DFT results

1. Li3Ge (space group No. 71): optPBE-vdW calculated E_g 0.00 eV
2. Ni10Au2InCo3 (space group Pmmm): DFT-PBEsol ν_VRH 0.321, longitudinal wave velocity of the polycrystalline aggregate 5.298 km s⁻¹, aggregate shear-wave velocity V_S 2.721 km s⁻¹, elastic Debye temperature θ_D 397.9 K